Simulation summary

Q: What does revPBE give for B8N7P (Pm) (remark: doubtful: the average over energy may be far from the value at the Fermi level itself, and can even change the other way)?
A: The N(E) within ~0.4 eV of E<sub>F</sub> is 0.005 states/eV per atom.

Task: estimate the PBEsol result for the (010) surface of FeAsS (P21/c) (11.2 Å film) (remark: doubtful).
Answer: mean nearest-neighbour (NN) spacing 2.194 Å, slab thickness between the outermost nuclei 9.941 Å and min. internuclear distance 2.076 Å

Task: estimate the PBE result for Mg<sub>2</sub>SnSiN<sub>4</sub> (P2<sub>1</sub>, #4).
Answer: directionally averaged hole effective mass (harmonic mean) 1.855 m₀

Q: What does PET-OMat-S (machine-learned potential) give for ScIn<sub>3</sub>Al<sub>2</sub>N<sub>6</sub> (scandium indium aluminum nitride) (Cm, #8)?
A: The cell volume per atom is 13.9 Å^3/atom.

Task: estimate the WC result for W incorporated on the Ta sublattice in Ta-Cd compound TaCd<sub>3</sub> (P4/mmm, #123) (+0.5% biaxial strain in the (001) plane, 1/8 doping) (remark: doubtful: it includes the strain energy of another functional's geometry).
Answer: substitution energy E<sub>sub</sub> 1.06 eV

Task: estimate the TPSS result for the orthorhombic perovskite strontium zirconate (100) surface (Pnma, #62) (slab thickness = 8.7 Å).
Answer: ionisation energy 5.79 eV

Task: estimate the rSCAN result for CsCl-type TaW.
Answer: N(E) within ~0.4 eV of E<sub>F</sub> 0.692 states/eV per atom and enthalpy of mixing ΔH<sub>mix</sub> with respect to pure Im-3m tantalum and Im-3m tungsten -96.89 meV/atom

Q: What does PBE give for the (100) surface of ZrNiGe<sub>2</sub> (zirconium nickel germanide) (Pmn2<sub>1</sub>, #31) (slab thickness = 3.9 Å)?
A: The vacuum work function is 4.44 eV.